Simulation summary

We ran r2SCAN on MgGa4Al (space group No. 12) and found that its formation enthalpy is 0.03 eV/atom. We ran r2SCAN on Ag3NpSe4 (space group No. 12) and found that its formation enthalpy is -0.67 eV/atom. We ran r2SCAN on Ni3Zn2Al (space group No. 123) and found that its formation enthalpy is -0.39 eV/atom. When ScCu5Sn2 (space group No. 123) is calculated with r2SCAN, the formation enthalpy is -0.10 eV/atom. We ran r2SCAN on AlRuF6 (space group No. 148) and found that its formation enthalpy is -2.82 eV/atom. When K2VTe3 (space group No. 2) is calculated with r²SCAN+rVV10, the formation enthalpy is -0.85 eV/atom. We ran r2SCAN on LuCuB5O10 (space group Ibam) and found that its formation enthalpy is -2.58 eV/atom. We ran r2SCAN on CoRhTe4 (space group No. 14) and found that its formation enthalpy is -0.30 eV/atom. When KNaPtH6 (space group No. 149) is calculated with r2SCAN, the formation enthalpy is -0.38 eV/atom. When KPuO(AsO4) (space group No. 15) is calculated with r2SCAN, the formation enthalpy is -2.38 eV/atom. We ran r²SCAN+rVV10 on FrGdS4 (space group No. 125) and found that its formation enthalpy is -1.43 eV/atom. When Cd2GeO4 (space group No. 70) is calculated with r2SCAN, the formation enthalpy is -1.56 eV/atom. We ran r2SCAN on Hf2V4Zn3C3 (space group C2/c) and found that its formation enthalpy is -0.60 eV/atom. When YAu2Bi (space group No. 225) is calculated with r2SCAN, the formation enthalpy is -0.59 eV/atom. When BaPd2Al9 (space group No. 191) is calculated with r2SCAN, the formation enthalpy is -0.40 eV/atom. When RbTl2VF6 (space group No. 14) is calculated with r²SCAN+U, the formation enthalpy is -2.70 eV/atom. We ran r2SCAN on La2NiPN (space group No. 11) and found that its formation enthalpy is -1.33 eV/atom. When NbW (space group No. 65) is calculated with r2SCAN, the formation enthalpy is -0.04 eV/atom. We ran r2SCAN on ScHfMn4 (space group No. 216) and found that its formation enthalpy is -0.13 eV/atom. When Rb2NbI4Br2 (space group C2/m) is calculated with r²SCAN+rVV10, the formation enthalpy is -1.26 eV/atom. We ran r²SCAN+rVV10 on ordered In0.5Ga0.5Bi (space group No. 122) and found that its formation enthalpy is -0.01 eV/atom. We ran r²SCAN+rVV10 on C7H4OBr2 (space group P21/m) and found that its formation enthalpy is 0.00 eV/atom. When Ba3RuO6 (space group No. 14) is calculated with r2SCAN, the formation enthalpy is -2.26 eV/atom. When Ti4PdPt (space group No. 123) is calculated with r2SCAN, the formation enthalpy is -0.60 eV/atom. When Ce3NpZr2N6 (space group No. 12) is calculated with r2SCAN, the formation enthalpy is -1.78 eV/atom. We ran r²SCAN+rVV10 on Cs4VPo4 (space group No. 137) and found that its formation enthalpy is -0.84 eV/atom. We ran r2SCAN on Zn3Al (space group No. 12) and found that its formation enthalpy is 0.04 eV/atom. We ran r2SCAN on V8Ga3 (space group C2/m) and found that its formation enthalpy is -0.21 eV/atom. When YHIBr (space group No. 160) is calculated with r²SCAN+rVV10, the formation enthalpy is -1.57 eV/atom. When Ta2RhAu (space group P4mm) is calculated with r2SCAN, the formation enthalpy is -0.32 eV/atom. We ran r2SCAN on Ca5Rh (space group No. 62) and found that its formation enthalpy is -0.21 eV/atom. We ran r²SCAN+rVV10 on Ta3WSeS7 (space group No. 160) and found that its formation enthalpy is -1.09 eV/atom.